Task: estimate the r2SCAN meta-GGA result for Ru₃Ir₇ (C2/m).
Answer: reflectivity (450 nm) 75 %, reflectivity (550 nm) 74 %, reflectivity (633 nm) 75 % and reflectivity (650 nm) 75 %

Task: estimate the GW (G0W0 from r²SCAN) result for K₂C₂O₄ (Pbam).
Answer: computed minimum direct band gap 6.69 eV, Z_VBM 0.81 and Z factor at the conduction band edge 0.84